DFT results

adsorbate-free Pt(111), surface Pt atom (bonded to H and 9 Pt; 0.1 Å above the adsorbate-free surface's top heavy atom) beside reacted SiH2I2 (split into SiH (on Pt), H (on Pt) and 2 × I (on Pt)), adsorption density 0.94 nm⁻²
functional: r2SCAN ΔSCF on r2SCAN+rVV10 geometries
remark: its lab check passed, but had no case like this; other products may be lower
core-level Pt 4f7/2 binding energy (from the Fermi level, calibrated to one measured line): 71.00 eV
core-level Pt 4f7/2 binding-energy shift (relative to the substrate's own line): -0.06 eV
initial-state part of the Pt 4f7/2 shift (relative to the substrate's own line): -0.31 eV
final-state (screening) part of the Pt 4f7/2 shift (relative to the substrate's own line): 0.25 eV